Calculated properties

Calculations on CuPaSi (space group P6$_3$/mmc, hexagonal) with r²SCAN yield an average QTAIM atomic volume of Pa of 21.4 Å3, an average QTAIM atomic volume of Cu of 15.3 Å3 and an average QTAIM atomic volume of Si of 18.1 Å3. Calculations on InCuPd$_4$P (space group P4/mmm, tetragonal) with r²SCAN yield a Pd 4d partial density of states at the Fermi level per eV per Pd atom of 0.21, a Cu 3d partial density of states at the Fermi level per eV per Cu atom of 0.077, an In 5s partial density of states at the Fermi level per eV per In atom of 0.044, an In 5p partial density of states at the Fermi level per eV per In atom of 0.34 and a P 3p partial density of states at the Fermi level per eV per P atom of 0.37. With r²SCAN, we obtain for PdTi$_6$C$_4$ (space group Cmcm, orthorhombic) an average imaginary part of the interband relative permittivity (800–2500 nm) of 38. Calculations on SnSc$_4$N$_2$S (space group P$\bar{6}$m2, hexagonal) with r²SCAN yield a N(E$_F$) with SOC of 0.34 per eV per atom. Calculations on CH$_3$N$_5$OZn (space group Pbcm, orthorhombic) with r2SCAN+rVV10 yield a density ρ of 2.62 g cm⁻³. Calculations on La8MgAg2 (space group C2/m) with r²SCAN yield an average QTAIM atomic volume of La of 32.6 Å3, an average QTAIM atomic volume of Mg of 32.9 Å3 and an average QTAIM atomic volume of Ag of 33.6 Å3. Calculations on Na2Cu2B12O21 (space group C2/c) with r2SCAN+U yield a V/N of 10.5 A^3/atom. Calculations on Na$_2$GeS$_3$ (space group P2$_1$/c, monoclinic) with r2SCAN + spin-orbit coupling yield a valence-band spin splitting of 0.00 meV, an α (VB spin splitting) of 0.00 eV Å, an energy separation of the spin-split conduction bands of 0.00 meV and a CB spin-splitting coefficient α of 0.00 eV Å.